r²SCAN with HSE06 band edges predicts that substitutional Co on the Al site (Co(Al)) in Al₇InN₈ (Cm) (an ordered alloy, on the 4b site with 4 N neighbours at a mean 1.89 Å, with chemical potentials relative to the elements of -0.07 eV for Co and -3.06 eV for Al) (remark: not checked against measurements) has a formation energy E_f of the defect with charge +2 for a Fermi level at the top of the valence band of 0.00 eV, a formation energy E_f of the defect with charge +1 for a Fermi level at the top of the valence band of 0.50 eV, a formation energy E_f of the defect with charge 0 for a Fermi level at the top of the valence band of 1.55 eV, a formation energy E_f of the defect with charge -1 for a Fermi level at the top of the valence band of 4.03 eV, a formation energy E_f of the defect with charge -2 for a Fermi level at the top of the valence band of 9.04 eV and a formation energy with the Fermi level at midgap of 1.55 eV. r²SCAN with HSE06 band edges predicts that a C interstitial (Cᵢ) in B20 RuSi (in the growth that favours it most, with chemical potentials relative to the elements of 0 eV for C) (remark: an unsure finite-size correction; a lower state may be missing; not checked against measurements) has a formation energy E_f of the defect with charge +2 for a Fermi level at the top of the valence band of 3.56 eV, a formation energy E_f of the defect with charge 0 for a Fermi level at the top of the valence band of 4.20 eV and a formation energy with the Fermi level at midgap of 4.20 eV. r²SCAN+rVV10 with HSE06 band edges + a hydrogenic model with r²SCAN's band mass predicts that substitutional Si on the Sb site (Si(Sb)) in AlSb (in the growth that favours it most, with chemical potentials relative to the elements of 0 eV for Si and -0.48 eV for Sb) (remark: not checked against measurements) has a formation energy E_f of the defect with charge 0 for a Fermi level at the top of the valence band of 1.19 eV. hybrid DFT (HSE06) gives interstitial Ta in 3C-SiC (F-43m) (with the pure elements as reservoirs) (remark: a lower state may be missing; an unsure finite-size correction; a hybrid suits this metal reservoir poorly; not checked against measurements) a formation energy E_f of the defect with charge +5 for a Fermi level at the top of the valence band of 5.33 eV. r²SCAN+rVV10 with HSE06 band edges predicts that a Mn interstitial (Mnᵢ) in molybdenite (MoS₂) (P6₃/mmc) (in the growth that favours it most, with chemical potentials relative to the elements of -0.84 eV for Mn) (remark: not converged with the cell's size; a lower state may be missing; not checked against measurements) has a formation energy E_f of the defect with charge -2 for a Fermi level at the top of the valence band of 5.22 eV. r²SCAN with HSE06 band edges predicts that a B interstitial (Bᵢ) in rhombohedral YOF (R3̄m) (in the growth that favours it most, with chemical potentials relative to the elements of -0.1 eV for B) (remark: a lower state may be missing; an unsure finite-size correction; not checked against measurements) has a formation energy E_f of the defect with charge +3 for a Fermi level at the top of the valence band of -7.86 eV and a formation energy with the Fermi level at midgap of 2.10 eV. r²SCAN with HSE06 band edges predicts that K on Zr's site in ZrO2 (Pca21) (in the growth that favours it most, with chemical potentials relative to the elements of -2.23 eV for K and -8.99 eV for Zr) (remark: not checked against measurements) has a formation energy E_f of the defect with charge +3 for a Fermi level at the top of the valence band of 3.34 eV, a formation energy E_f of the defect with charge +2 for a Fermi level at the top of the valence band of 4.31 eV, a formation energy E_f of the defect with charge 0 for a Fermi level at the top of the valence band of 5.70 eV, a formation energy E_f of the defect with charge -1 for a Fermi level at the top of the valence band of 6.82 eV, a formation energy E_f of the defect with charge -3 for a Fermi level at the top of the valence band of 9.84 eV and a formation energy with the Fermi level at midgap of 1.59 eV. r²SCAN with HSE06 band edges predicts that substitutional Ru on the Al site (Ru(Al)) in α-Al₂O₃ (in the growth that favours it most, with chemical potentials relative to the elements of 0 eV for Ru and -5.57 eV for Al) (remark: an unsure finite-size correction; not checked against measurements) has a formation energy E_f of the defect with charge -4 for a Fermi level at the top of the valence band of 29.82 eV and a formation energy E_f of the defect with charge -5 for a Fermi level at the top of the valence band of 37.42 eV.